Computed values

Crystal; Symmetry; Theory; Result
Heusler Ru2TaGa; Fm-3m; DFT-r2SCAN; "mass per unit volume 12.93 g/cm^3; decomposition energy ΔEd (compound minus competing phases) -170 meV/atom; atomisation energy per atom 6.50 eV per atom"
ordered Hf₀.₂Ti₀.₈N; No. 166; DFT-r2SCAN; "mass per unit volume 7.33 g/cm^3; decomposition energy ΔEd (compound minus competing phases) 60 meV/atom; atomisation energy per atom 6.78 eV per atom; electronic density of states at the Fermi level N(EF) 0.36 per eV per atom"
Be₄GeSi₃N₈; No. 1; DFT-r2SCAN; "mass per unit volume 3.70 g/cm^3; decomposition energy ΔEd (compound minus competing phases) 5 meV/atom; atomisation energy per atom 5.70 eV per atom"
IrPdO₄; No. 10; DFT-r2SCAN; "mass per unit volume 9.39 g/cm^3; decomposition energy ΔEd (compound minus competing phases) -20 meV/atom; atomisation energy per atom 4.48 eV per atom; electronic density of states at the Fermi level N(EF) 0.12 per eV per atom"
LiMo2O6; P42/mnm; DFT-r2SCAN; "mass per unit volume 4.93 g/cm^3; decomposition energy ΔEd (compound minus competing phases) 70 meV/atom; atomisation energy per atom 5.44 eV per atom; electronic density of states at the Fermi level N(EF) 0.27 per eV per atom"
In₃Pt₂; No. 156; DFT-r2SCAN; "mass per unit volume 12.08 g/cm^3; decomposition energy ΔEd (compound minus competing phases) 42 meV/atom; atomisation energy per atom 4.28 eV per atom; electronic density of states at the Fermi level N(EF) 0.30 per eV per atom"
Sc₂Mg₂O₅; No. 15; DFT-r2SCAN; "mass per unit volume 3.81 g/cm^3; atomisation energy per atom 6.22 eV per atom"
Si₄₁C₃₉; No. 8; DFT-r2SCAN; "mass per unit volume 3.19 g/cm^3; decomposition energy ΔEd (compound minus competing phases) 50 meV/atom; atomisation energy per atom 6.35 eV per atom"